Formula	Symmetry	Case	Theory	Softest optical mode frequency at q = 0 (negative if unstable) [cm⁻¹]
Y3Rh2Ag	P4/mmm	+1.5% biaxial strain in the (001) plane, other dimensions held	DFT (PBEsol)	54.74
ScAgZn2	Fm-3m	-	HSE06 hybrid DFT	124.7
Pd2Al	C2/m	-	HSE06 hybrid DFT	69.20
MgCuAl	Imma	at 10 GPa	EAM (force field)	75.31